Simulation summary

bare Ta(110), surface Ta atom (bonded to H and 10 Ta, and to C of the adsorbate; 0.1 Å above the adsorbate-free surface's top heavy atom; one of 2 alike) beside reacted C2H4 (split into C2H2 (on Ta) and 2 × H (on Ta)), coverage 0.81 per nm² | RPBE ΔSCF on r2SCAN+rVV10 geometries (remark: other products may be lower) | Ta 4f7/2 core-level binding energy (CLBE, Fermi-level reference, aligned to one measured peak): 22.14 eV | XPS chemical shift of Ta 4f7/2 from the substrate component: 0.58 eV